Calculated properties

| Formula | Space group | experiment | Method | Remark | Formation energy per atom [eV atom⁻¹] |
|---|---|---|---|---|---|
| CaPb2AsBi | P3m1, #156 | - | PET-OMAD-S (machine-learned potential) | - | -0.27 |
| GeIn2STe3 | R3m, #160 | - | rev-vdW-DF2 | - | -0.28 |
| ordered W0.75Mo0.25S3 | P4mm, #99 | - | DFT-PBEsol | - | -0.04 |
| CaCoP2O7 | P-1, #2 | - | PBE+U | - | -2.74 |
| B-Nb2O5 | - | Nb2O5 (phase not stated): formation enthalpy = -462.96 kcal/mol (298 K) | DFT-PBEsol | doubtful: it includes the strain energy of another functional's geometry | -2.73 |
| Zr4VN5 | R-3m, #166 | - | DFT-PBEsol | - | -1.77 |
| NiAs-type MgSe | P63/mmc | MgSe (phase not stated): formation enthalpy = -272.9 kJ/mol | r2SCAN+D3(BJ) | - | -1.48 |
| Ga3P2Sb | Imm2 | - | PBE+D3(BJ) | - | -0.30 |
| ordered GaSe0.5S0.5 | P-6m2, #187 | - | rev-vdW-DF2 | - | -0.63 |
| InTe | C2/m, #12 | InTe (I4/mcm): formation enthalpy = -0.373 eV/atom (298 K) | PET-MAD-S 1.6+D3(BJ) (machine-learned potential) | doubtful: it relaxed to a cell whose proportions differ from the given one's by over 8% | -0.44 |
| ordered Zr0.5Hf0.5Si2 | P2/c, #13 | - | AM05 | doubtful: it includes the strain energy of another functional's geometry | -0.68 |
| HfZrS4 | P-4m2 | - | DFT-PBE | doubtful: it includes the strain energy of another functional's geometry | -1.33 |
| Ru2CoPtSi8 | P4mm, #99 | - | DFT-PBE | - | -0.36 |
| NbTa2ReS8 | P3m1, #156 | - | DFT (LDA) | doubtful: it includes the strain energy of another functional's geometry | -1.05 |
| Mg3ZnO4 | Pm-3m | - | DFT-r2SCAN | doubtful: it includes the strain energy of another functional's geometry | -2.67 |
| TiSiC2 | P3m1, #156 | - | AM05 | doubtful: it includes the strain energy of another functional's geometry | -0.09 |